{"formula": "Si: the Si(001) surface with 1 B and 3 Ge added, and 1 Si removed, structure 051fba", "xc": "r2SCAN meta-GGA", "energy relative to the initial configuration [eV]": -2.37}
{"formula": "HfO2: polar orthorhombic HfO2 with 1 O, 1 Si, 1 Y and 1 H added, and 2 Hf removed, in charge state −2, structure 6a893d", "xc": "r2SCAN meta-GGA", "energy relative to the initial configuration [eV]": -1.05}